Relaxed structures from a DFT study of Ir(C2H4)2Cp adsorbed on Ir(111) precovered with 5.6 NH per nm²

They can include metastable forms and reference structures, such as a clean host or a free molecule. Learned potentials proposed many of the starting structures, and made any amorphous part.

A slab (C9H22Ir151N9), relaxed in rev-vdW-DF2 with the first 100 atoms held:
191
Lattice="13.643 0 0 -6.8215 11.8152 0 0 0 32.5" pbc="T T F"
Ir 1.364 0.788 6
Ir 4.093 0.788 6
Ir 6.821 0.788 6
Ir 9.55 0.788 6
Ir 12.279 0.788 6
Ir 0 3.151 6
Ir 2.729 3.151 6
Ir 5.457 3.151 6
Ir 8.186 3.151 6
Ir 10.914 3.151 6
Ir -1.364 5.514 6
Ir 1.364 5.514 6
Ir 4.093 5.514 6
Ir 6.822 5.514 6
Ir 9.55 5.514 6
Ir -2.729 7.877 6
Ir 0 7.877 6
Ir 2.729 7.877 6
Ir 5.457 7.877 6
Ir 8.186 7.877 6
Ir -4.093 10.24 6
Ir -1.364 10.24 6
Ir 1.364 10.24 6
Ir 4.093 10.24 6
Ir 6.822 10.24 6
Ir 0 0 8.228
Ir 2.729 0 8.228
Ir 5.457 0 8.228
Ir 8.186 0 8.228
Ir 10.914 0 8.228
Ir -1.364 2.363 8.228
Ir 1.364 2.363 8.228
Ir 4.093 2.363 8.228
Ir 6.822 2.363 8.228
Ir 9.55 2.363 8.228
Ir -2.729 4.726 8.228
Ir 0 4.726 8.228
Ir 2.729 4.726 8.228
Ir 5.457 4.726 8.228
Ir 8.186 4.726 8.228
Ir -4.093 7.089 8.228
Ir -1.364 7.089 8.228
Ir 1.364 7.089 8.228
Ir 4.093 7.089 8.228
Ir 6.821 7.089 8.228
Ir -5.457 9.452 8.228
Ir -2.729 9.452 8.228
Ir 0 9.452 8.228
Ir 2.729 9.452 8.228
Ir 5.457 9.452 8.228
Ir 0 1.575 10.456
Ir 2.729 1.575 10.456
Ir 5.457 1.575 10.456
Ir 8.186 1.575 10.456
Ir 10.914 1.575 10.456
Ir -1.364 3.938 10.456
Ir 1.364 3.938 10.456
Ir 4.093 3.938 10.456
Ir 6.822 3.938 10.456
Ir 9.55 3.938 10.456
Ir -2.729 6.301 10.456
Ir 0 6.301 10.456
Ir 2.729 6.301 10.456
Ir 5.457 6.301 10.456
Ir 8.186 6.301 10.456
Ir -4.093 8.665 10.456
Ir -1.364 8.665 10.456
Ir 1.364 8.665 10.456
Ir 4.093 8.665 10.456
Ir 6.821 8.665 10.456
Ir -5.457 11.027 10.456
Ir -2.729 11.027 10.456
Ir 0 11.027 10.456
Ir 2.729 11.027 10.456
Ir 5.457 11.027 10.456
Ir 1.364 0.788 12.684
Ir 4.093 0.788 12.684
Ir 6.821 0.788 12.684
Ir 9.55 0.788 12.684
Ir 12.279 0.788 12.684
Ir 0 3.151 12.684
Ir 2.729 3.151 12.684
Ir 5.457 3.151 12.684
Ir 8.186 3.151 12.684
Ir 10.914 3.151 12.684
Ir -1.364 5.514 12.684
Ir 1.364 5.514 12.684
Ir 4.093 5.514 12.684
Ir 6.822 5.514 12.684
Ir 9.55 5.514 12.684
Ir -2.729 7.877 12.684
Ir 0 7.877 12.684
Ir 2.729 7.877 12.684
Ir 5.457 7.877 12.684
Ir 8.186 7.877 12.684
Ir -4.093 10.24 12.684
Ir -1.364 10.24 12.684
Ir 1.364 10.24 12.684
Ir 4.093 10.24 12.684
Ir 6.822 10.24 12.684
Ir 13.639 0 14.845
Ir 2.734 0 14.92
Ir 8.185 0.009 14.893
Ir 1.368 2.361 14.926
Ir 4.092 2.372 14.891
Ir 6.814 2.361 14.923
Ir 9.547 2.367 14.871
Ir 12.279 2.355 14.929
Ir -0.002 4.727 14.857
Ir 2.725 4.736 14.926
Ir 5.454 4.725 14.853
Ir 8.183 4.718 14.925
Ir 10.915 4.717 14.912
Ir -4.092 7.096 14.889
Ir -1.368 7.084 14.925
Ir 1.354 7.095 14.919
Ir 4.102 7.087 14.895
Ir 6.828 7.073 14.901
Ir -0.002 9.438 14.927
Ir -5.456 9.453 14.908
Ir -2.726 9.457 14.878
Ir 2.733 9.454 14.883
Ir 5.459 9.452 14.915
Ir -1.359 11.807 14.919
Ir 4.089 11.814 14.927
Ir 0 1.568 17.123
Ir 8.151 1.604 17.133
Ir 10.896 1.575 17.121
Ir -1.317 3.911 17.127
Ir 6.77 3.911 17.127
Ir -2.732 6.293 17.139
Ir -0.036 6.31 17.149
Ir 2.731 6.312 17.118
Ir 5.499 6.31 17.149
Ir -1.377 8.625 17.137
Ir 6.824 8.614 17.066
Ir -4.134 8.7 17.148
Ir -5.495 10.999 17.131
Ir 0.045 11.035 17.122
Ir 5.4 10.998 17.146
Ir 5.5 1.539 17.161
Ir 2.742 1.607 17.155
Ir 1.418 3.909 17.16
Ir 9.552 3.938 17.233
Ir 4.06 3.976 17.159
Ir 8.19 6.339 17.158
Ir 4.159 8.655 17.168
Ir -2.739 11.021 17.22
Ir 2.756 11.028 17.159
Ir 1.32 8.634 17.306
N 4.097 0.841 18.435
N 9.537 2.288 18.435
N 0.036 4.721 18.393
N 5.451 4.736 18.407
N 9.544 5.577 18.436
N 2.813 7.829 18.431
N -2.726 9.376 18.429
N 1.372 10.319 18.447
N 6.788 11.801 18.359
H 13.594 0.005 19.403
H 0.041 4.698 19.417
H 5.451 4.743 19.431
H 4.088 0.832 19.46
H 9.529 2.271 19.46
H 9.543 5.587 19.46
H 2.838 7.813 19.456
H -2.731 9.366 19.454
H 1.355 10.337 19.471
H 4.105 11.285 20.022
H 5.917 9.319 20.07
H 0.235 2.203 20.228
H -4.906 10.99 20.4
H 12.101 2.108 20.625
H 1.988 0.983 20.678
C 5.546 9.854 20.945
C 4.58 10.896 20.924
C -0.519 1.931 20.974
C 1.686 0.006 21.077
Ir 6.502 11.787 21.794
C 5.967 9.678 22.306
C 4.38 11.354 22.278
C -0.213 2.001 22.374
C -5.146 11.619 22.498
H 10.502 0.31 22.591
H 6.703 8.953 22.647
H 0.787 2.329 22.676
H -4.941 10.62 22.895
H -0.993 2.277 23.09
C 5.212 10.571 23.147
H 1.995 0.608 23.164
H 5.253 10.63 24.23

A slab (C9H22Ir151N9), relaxed in rev-vdW-DF2 with the first 100 atoms held:
191
Lattice="13.643 0 0 -6.8215 11.8152 0 0 0 32.5" pbc="T T F"
Ir 1.364 0.788 6
Ir 4.093 0.788 6
Ir 6.821 0.788 6
Ir 9.55 0.788 6
Ir 12.279 0.788 6
Ir 0 3.151 6
Ir 2.729 3.151 6
Ir 5.457 3.151 6
Ir 8.186 3.151 6
Ir 10.914 3.151 6
Ir -1.364 5.514 6
Ir 1.364 5.514 6
Ir 4.093 5.514 6
Ir 6.822 5.514 6
Ir 9.55 5.514 6
Ir -2.729 7.877 6
Ir 0 7.877 6
Ir 2.729 7.877 6
Ir 5.457 7.877 6
Ir 8.186 7.877 6
Ir -4.093 10.24 6
Ir -1.364 10.24 6
Ir 1.364 10.24 6
Ir 4.093 10.24 6
Ir 6.822 10.24 6
Ir 0 0 8.228
Ir 2.729 0 8.228
Ir 5.457 0 8.228
Ir 8.186 0 8.228
Ir 10.914 0 8.228
Ir -1.364 2.363 8.228
Ir 1.364 2.363 8.228
Ir 4.093 2.363 8.228
Ir 6.822 2.363 8.228
Ir 9.55 2.363 8.228
Ir -2.729 4.726 8.228
Ir 0 4.726 8.228
Ir 2.729 4.726 8.228
Ir 5.457 4.726 8.228
Ir 8.186 4.726 8.228
Ir -4.093 7.089 8.228
Ir -1.364 7.089 8.228
Ir 1.364 7.089 8.228
Ir 4.093 7.089 8.228
Ir 6.821 7.089 8.228
Ir -5.457 9.452 8.228
Ir -2.729 9.452 8.228
Ir 0 9.452 8.228
Ir 2.729 9.452 8.228
Ir 5.457 9.452 8.228
Ir 0 1.575 10.456
Ir 2.729 1.575 10.456
Ir 5.457 1.575 10.456
Ir 8.186 1.575 10.456
Ir 10.914 1.575 10.456
Ir -1.364 3.938 10.456
Ir 1.364 3.938 10.456
Ir 4.093 3.938 10.456
Ir 6.822 3.938 10.456
Ir 9.55 3.938 10.456
Ir -2.729 6.301 10.456
Ir 0 6.301 10.456
Ir 2.729 6.301 10.456
Ir 5.457 6.301 10.456
Ir 8.186 6.301 10.456
Ir -4.093 8.665 10.456
Ir -1.364 8.665 10.456
Ir 1.364 8.665 10.456
Ir 4.093 8.665 10.456
Ir 6.821 8.665 10.456
Ir -5.457 11.027 10.456
Ir -2.729 11.027 10.456
Ir 0 11.027 10.456
Ir 2.729 11.027 10.456
Ir 5.457 11.027 10.456
Ir 1.364 0.788 12.684
Ir 4.093 0.788 12.684
Ir 6.821 0.788 12.684
Ir 9.55 0.788 12.684
Ir 12.279 0.788 12.684
Ir 0 3.151 12.684
Ir 2.729 3.151 12.684
Ir 5.457 3.151 12.684
Ir 8.186 3.151 12.684
Ir 10.914 3.151 12.684
Ir -1.364 5.514 12.684
Ir 1.364 5.514 12.684
Ir 4.093 5.514 12.684
Ir 6.822 5.514 12.684
Ir 9.55 5.514 12.684
Ir -2.729 7.877 12.684
Ir 0 7.877 12.684
Ir 2.729 7.877 12.684
Ir 5.457 7.877 12.684
Ir 8.186 7.877 12.684
Ir -4.093 10.24 12.684
Ir -1.364 10.24 12.684
Ir 1.364 10.24 12.684
Ir 4.093 10.24 12.684
Ir 6.822 10.24 12.684
Ir 8.184 0.008 14.898
Ir 1.365 2.36 14.927
Ir 4.089 2.372 14.899
Ir 6.814 2.362 14.918
Ir 9.55 2.367 14.871
Ir 12.279 2.357 14.93
Ir -0.001 4.723 14.856
Ir 2.725 4.734 14.925
Ir 5.452 4.725 14.855
Ir 8.179 4.718 14.911
Ir 10.914 4.719 14.917
Ir -4.093 7.096 14.885
Ir -1.37 7.078 14.907
Ir 1.357 7.094 14.915
Ir 4.102 7.087 14.895
Ir 6.827 7.083 14.92
Ir 0.006 9.445 14.909
Ir -2.731 9.461 14.908
Ir 2.733 9.454 14.883
Ir 5.466 9.454 14.932
Ir 8.18 9.455 14.868
Ir -4.109 11.805 14.926
Ir -1.361 11.811 14.899
Ir 4.083 11.813 14.927
Ir 6.815 11.812 14.858
Ir 0.001 1.558 17.107
Ir 8.147 1.599 17.136
Ir 10.894 1.578 17.117
Ir -1.321 3.919 17.124
Ir 6.768 3.908 17.125
Ir -0.042 6.313 17.145
Ir 2.724 6.304 17.116
Ir 8.193 6.295 17.127
Ir -1.403 8.633 17.068
Ir 6.785 8.611 17.15
Ir -4.062 8.694 17.132
Ir -2.699 11.012 17.149
Ir 0.008 11.02 17.138
Ir 5.507 1.536 17.159
Ir 2.741 1.595 17.17
Ir 1.416 3.913 17.158
Ir 9.561 3.947 17.224
Ir 4.058 3.967 17.161
Ir -2.727 6.338 17.152
Ir 5.495 6.307 17.153
Ir 4.142 8.651 17.171
Ir 2.737 11.026 17.152
Ir 5.378 11.014 17.158
Ir 1.307 8.622 17.288
Ir -5.452 11.029 17.267
N 13.541 0.04 18.414
N 4.114 0.783 18.411
N 9.535 2.3 18.412
N 0.032 4.722 18.389
N 5.448 4.73 18.408
N 9.553 5.588 18.43
N 2.795 7.822 18.429
N 8.18 9.336 18.406
N 1.352 10.295 18.428
H 13.53 0.063 19.439
H 4.112 0.769 19.434
H 0.03 4.712 19.414
H 5.46 4.732 19.432
H 8.188 9.314 19.43
H 9.557 2.294 19.451
H 9.562 5.62 19.454
H 2.803 7.807 19.453
H 1.344 10.291 19.453
H 3.609 11.648 19.974
H 11.768 2.825 20.214
H 7.835 0.505 20.273
H 8.642 4.263 20.617
H 10.899 4.318 20.808
C 9.922 0.007 20.924
C 11.241 3.304 21.047
C 8.549 0.35 21.082
H 7.346 3.159 21.262
C 8.341 3.588 21.422
Ir 9.742 2.08 21.933
C 3.693 11.806 22.231
C 11.594 3.006 22.405
H 4.736 11.582 22.445
C 8.284 0.515 22.493
H -1.267 2.266 22.601
C 8.824 3.788 22.76
H 7.317 0.748 22.933
H 9.512 4.618 22.951
C 9.497 0.257 23.212
H -2.111 3.785 23.168
H 8.176 3.559 23.611
H 9.622 0.248 24.291

A slab (C9H22Ir151N9), relaxed in rev-vdW-DF2 with the first 100 atoms held:
191
Lattice="13.643 0 0 -6.8215 11.8152 0 0 0 32.5" pbc="T T F"
Ir 1.364 0.788 6
Ir 4.093 0.788 6
Ir 6.821 0.788 6
Ir 9.55 0.788 6
Ir 12.279 0.788 6
Ir 0 3.151 6
Ir 2.729 3.151 6
Ir 5.457 3.151 6
Ir 8.186 3.151 6
Ir 10.914 3.151 6
Ir -1.364 5.514 6
Ir 1.364 5.514 6
Ir 4.093 5.514 6
Ir 6.822 5.514 6
Ir 9.55 5.514 6
Ir -2.729 7.877 6
Ir 0 7.877 6
Ir 2.729 7.877 6
Ir 5.457 7.877 6
Ir 8.186 7.877 6
Ir -4.093 10.24 6
Ir -1.364 10.24 6
Ir 1.364 10.24 6
Ir 4.093 10.24 6
Ir 6.822 10.24 6
Ir 0 0 8.228
Ir 2.729 0 8.228
Ir 5.457 0 8.228
Ir 8.186 0 8.228
Ir 10.914 0 8.228
Ir -1.364 2.363 8.228
Ir 1.364 2.363 8.228
Ir 4.093 2.363 8.228
Ir 6.822 2.363 8.228
Ir 9.55 2.363 8.228
Ir -2.729 4.726 8.228
Ir 0 4.726 8.228
Ir 2.729 4.726 8.228
Ir 5.457 4.726 8.228
Ir 8.186 4.726 8.228
Ir -4.093 7.089 8.228
Ir -1.364 7.089 8.228
Ir 1.364 7.089 8.228
Ir 4.093 7.089 8.228
Ir 6.821 7.089 8.228
Ir -5.457 9.452 8.228
Ir -2.729 9.452 8.228
Ir 0 9.452 8.228
Ir 2.729 9.452 8.228
Ir 5.457 9.452 8.228
Ir 0 1.575 10.456
Ir 2.729 1.575 10.456
Ir 5.457 1.575 10.456
Ir 8.186 1.575 10.456
Ir 10.914 1.575 10.456
Ir -1.364 3.938 10.456
Ir 1.364 3.938 10.456
Ir 4.093 3.938 10.456
Ir 6.822 3.938 10.456
Ir 9.55 3.938 10.456
Ir -2.729 6.301 10.456
Ir 0 6.301 10.456
Ir 2.729 6.301 10.456
Ir 5.457 6.301 10.456
Ir 8.186 6.301 10.456
Ir -4.093 8.665 10.456
Ir -1.364 8.665 10.456
Ir 1.364 8.665 10.456
Ir 4.093 8.665 10.456
Ir 6.821 8.665 10.456
Ir -5.457 11.027 10.456
Ir -2.729 11.027 10.456
Ir 0 11.027 10.456
Ir 2.729 11.027 10.456
Ir 5.457 11.027 10.456
Ir 1.364 0.788 12.684
Ir 4.093 0.788 12.684
Ir 6.821 0.788 12.684
Ir 9.55 0.788 12.684
Ir 12.279 0.788 12.684
Ir 0 3.151 12.684
Ir 2.729 3.151 12.684
Ir 5.457 3.151 12.684
Ir 8.186 3.151 12.684
Ir 10.914 3.151 12.684
Ir -1.364 5.514 12.684
Ir 1.364 5.514 12.684
Ir 4.093 5.514 12.684
Ir 6.822 5.514 12.684
Ir 9.55 5.514 12.684
Ir -2.729 7.877 12.684
Ir 0 7.877 12.684
Ir 2.729 7.877 12.684
Ir 5.457 7.877 12.684
Ir 8.186 7.877 12.684
Ir -4.093 10.24 12.684
Ir -1.364 10.24 12.684
Ir 1.364 10.24 12.684
Ir 4.093 10.24 12.684
Ir 6.822 10.24 12.684
Ir 13.639 0 14.847
Ir 2.733 -0.001 14.923
Ir 8.187 0.009 14.895
Ir -1.36 2.355 14.93
Ir 1.365 2.36 14.931
Ir 4.091 2.372 14.892
Ir 6.815 2.361 14.923
Ir 9.548 2.367 14.873
Ir -0.001 4.727 14.856
Ir 2.725 4.734 14.925
Ir 5.454 4.725 14.853
Ir 8.182 4.718 14.922
Ir 10.916 4.718 14.91
Ir -4.092 7.097 14.887
Ir -1.367 7.085 14.923
Ir 1.355 7.093 14.916
Ir 4.102 7.088 14.896
Ir 6.828 7.076 14.9
Ir -0.002 9.438 14.926
Ir -5.455 9.456 14.911
Ir -2.725 9.459 14.878
Ir 2.733 9.453 14.882
Ir 5.457 9.455 14.919
Ir -1.359 11.807 14.919
Ir 4.091 11.81 14.928
Ir -0.003 1.559 17.132
Ir 8.15 1.604 17.143
Ir 10.898 1.574 17.117
Ir -1.317 3.914 17.12
Ir 6.772 3.912 17.128
Ir -2.73 6.294 17.137
Ir -0.036 6.31 17.149
Ir 2.731 6.31 17.117
Ir 5.5 6.31 17.146
Ir -1.377 8.624 17.134
Ir 6.824 8.616 17.065
Ir -4.133 8.699 17.144
Ir -5.504 11.004 17.132
Ir 0.043 11.036 17.126
Ir 5.501 1.539 17.161
Ir 2.741 1.607 17.154
Ir 1.419 3.909 17.161
Ir 9.553 3.945 17.227
Ir 4.061 3.975 17.16
Ir 8.19 6.34 17.153
Ir 4.161 8.654 17.172
Ir -2.737 11.02 17.221
Ir 2.753 11.025 17.153
Ir 5.403 11.002 17.163
Ir 1.321 8.627 17.294
N 4.096 0.841 18.435
N 9.546 2.299 18.419
N 0.035 4.718 18.389
N 5.453 4.738 18.407
N 9.545 5.585 18.431
N 2.811 7.827 18.429
N -2.727 9.373 18.426
N 1.371 10.302 18.436
N 6.792 11.8 18.401
H 0.03 4.69 19.414
H 5.46 4.749 19.431
H 6.801 11.806 19.425
H 4.094 0.845 19.459
H 9.591 2.287 19.457
H 9.538 5.617 19.455
H 2.828 7.81 19.453
H -2.734 9.354 19.451
H 1.372 10.299 19.462
H 3.722 11.516 19.926
H 11.979 2.572 20.023
H 8.017 0.577 20.302
H -2.323 4.115 20.748
C 11.598 3.068 20.923
H 9.127 4.312 20.872
C 3.251 11.711 20.892
C 8.739 0.356 21.09
H 7.774 3.312 21.575
C 8.822 3.617 21.657
Ir 10.098 1.951 21.942
C 12.073 2.688 22.221
C 3.867 11.598 22.182
H -0.844 1.873 22.303
H 4.89 11.275 22.362
C 8.528 0.516 22.512
C 9.449 3.683 22.949
H 7.598 0.825 22.985
H -1.471 3.437 23.01
H 10.233 4.43 23.113
C 9.729 0.123 23.193
H 8.864 3.465 23.847
H 9.88 0.081 24.267

A slab (C9H22Ir151N9), relaxed in rev-vdW-DF2 with the first 100 atoms held:
191
Lattice="13.643 0 0 -6.8215 11.8152 0 0 0 32.5" pbc="T T F"
Ir 1.364 0.788 6
Ir 4.093 0.788 6
Ir 6.821 0.788 6
Ir 9.55 0.788 6
Ir 12.279 0.788 6
Ir 0 3.151 6
Ir 2.729 3.151 6
Ir 5.457 3.151 6
Ir 8.186 3.151 6
Ir 10.914 3.151 6
Ir -1.364 5.514 6
Ir 1.364 5.514 6
Ir 4.093 5.514 6
Ir 6.822 5.514 6
Ir 9.55 5.514 6
Ir -2.729 7.877 6
Ir 0 7.877 6
Ir 2.729 7.877 6
Ir 5.457 7.877 6
Ir 8.186 7.877 6
Ir -4.093 10.24 6
Ir -1.364 10.24 6
Ir 1.364 10.24 6
Ir 4.093 10.24 6
Ir 6.822 10.24 6
Ir 0 0 8.228
Ir 2.729 0 8.228
Ir 5.457 0 8.228
Ir 8.186 0 8.228
Ir 10.914 0 8.228
Ir -1.364 2.363 8.228
Ir 1.364 2.363 8.228
Ir 4.093 2.363 8.228
Ir 6.822 2.363 8.228
Ir 9.55 2.363 8.228
Ir -2.729 4.726 8.228
Ir 0 4.726 8.228
Ir 2.729 4.726 8.228
Ir 5.457 4.726 8.228
Ir 8.186 4.726 8.228
Ir -4.093 7.089 8.228
Ir -1.364 7.089 8.228
Ir 1.364 7.089 8.228
Ir 4.093 7.089 8.228
Ir 6.821 7.089 8.228
Ir -5.457 9.452 8.228
Ir -2.729 9.452 8.228
Ir 0 9.452 8.228
Ir 2.729 9.452 8.228
Ir 5.457 9.452 8.228
Ir 0 1.575 10.456
Ir 2.729 1.575 10.456
Ir 5.457 1.575 10.456
Ir 8.186 1.575 10.456
Ir 10.914 1.575 10.456
Ir -1.364 3.938 10.456
Ir 1.364 3.938 10.456
Ir 4.093 3.938 10.456
Ir 6.822 3.938 10.456
Ir 9.55 3.938 10.456
Ir -2.729 6.301 10.456
Ir 0 6.301 10.456
Ir 2.729 6.301 10.456
Ir 5.457 6.301 10.456
Ir 8.186 6.301 10.456
Ir -4.093 8.665 10.456
Ir -1.364 8.665 10.456
Ir 1.364 8.665 10.456
Ir 4.093 8.665 10.456
Ir 6.821 8.665 10.456
Ir -5.457 11.027 10.456
Ir -2.729 11.027 10.456
Ir 0 11.027 10.456
Ir 2.729 11.027 10.456
Ir 5.457 11.027 10.456
Ir 1.364 0.788 12.684
Ir 4.093 0.788 12.684
Ir 6.821 0.788 12.684
Ir 9.55 0.788 12.684
Ir 12.279 0.788 12.684
Ir 0 3.151 12.684
Ir 2.729 3.151 12.684
Ir 5.457 3.151 12.684
Ir 8.186 3.151 12.684
Ir 10.914 3.151 12.684
Ir -1.364 5.514 12.684
Ir 1.364 5.514 12.684
Ir 4.093 5.514 12.684
Ir 6.822 5.514 12.684
Ir 9.55 5.514 12.684
Ir -2.729 7.877 12.684
Ir 0 7.877 12.684
Ir 2.729 7.877 12.684
Ir 5.457 7.877 12.684
Ir 8.186 7.877 12.684
Ir -4.093 10.24 12.684
Ir -1.364 10.24 12.684
Ir 1.364 10.24 12.684
Ir 4.093 10.24 12.684
Ir 6.822 10.24 12.684
Ir 5.454 0.001 14.847
Ir 0 0.009 14.893
Ir 1.363 2.366 14.871
Ir 4.097 2.355 14.934
Ir 6.822 2.36 14.931
Ir 9.548 2.371 14.891
Ir 12.271 2.361 14.922
Ir -0.002 4.718 14.924
Ir 2.73 4.716 14.913
Ir 5.456 4.727 14.857
Ir 8.182 4.735 14.921
Ir 10.911 4.724 14.852
Ir -4.083 7.087 14.894
Ir -1.358 7.074 14.901
Ir 1.365 7.096 14.889
Ir 4.089 7.084 14.924
Ir 6.812 7.095 14.919
Ir 5.454 9.439 14.923
Ir -5.452 9.455 14.882
Ir -2.723 9.456 14.911
Ir 0.004 9.455 14.911
Ir 2.731 9.458 14.879
Ir -4.096 11.811 14.931
Ir 1.368 11.814 14.923
Ir 4.097 11.807 14.918
Ir -0.035 1.602 17.132
Ir 2.71 1.575 17.12
Ir 5.456 1.558 17.133
Ir -1.413 3.909 17.124
Ir 4.141 3.913 17.129
Ir 2.726 6.293 17.14
Ir 5.422 6.311 17.148
Ir 8.189 6.313 17.125
Ir -1.364 8.614 17.065
Ir 4.083 8.624 17.137
Ir 1.324 8.698 17.146
Ir -0.047 11.002 17.136
Ir 5.5 11.034 17.12
Ir 10.956 1.538 17.157
Ir 8.197 1.606 17.155
Ir 1.365 3.938 17.233
Ir 6.876 3.913 17.159
Ir 9.516 3.974 17.155
Ir -2.687 6.309 17.151
Ir 0.004 6.339 17.158
Ir -4.027 8.655 17.158
Ir -5.431 11.028 17.158
Ir -2.781 11 17.153
Ir 2.719 11.02 17.222
Ir 6.778 8.635 17.301
N 9.554 0.843 18.434
N 1.352 2.286 18.432
N 5.496 4.724 18.392
N 10.909 4.727 18.401
N 1.357 5.576 18.436
N 8.275 7.837 18.416
N 2.732 9.373 18.426
N 6.823 10.318 18.445
N -1.4 11.797 18.398
H 5.506 4.713 19.416
H 10.895 4.723 19.425
H -1.413 11.801 19.423
H 9.556 0.849 19.459
H 1.352 2.261 19.456
H 1.356 5.586 19.46
H 8.34 7.858 19.453
H 2.726 9.355 19.451
H 6.799 10.326 19.47
H -4.55 10.574 19.925
H -2.398 9.011 20.107
H 8.842 5.86 20.388
H -3.082 6.411 20.704
H 6.43 8.362 20.706
C -4.133 10.197 20.859
C -2.972 9.385 20.957
C 9.539 6.329 21.091
H 6.842 6.625 21.062
C 6.947 7.669 21.379
Ir -4.703 8.207 21.894
C -4.628 10.407 22.191
C -2.713 9.124 22.349
C 9.323 6.221 22.505
H -5.5 11.001 22.457
H -1.88 8.545 22.742
C 7.035 7.963 22.783
H 8.437 5.682 22.857
C -3.72 9.781 23.125
H -3.467 6.144 23.185
H 6.633 8.911 23.151
H 6.972 7.153 23.514
H -3.781 9.815 24.209
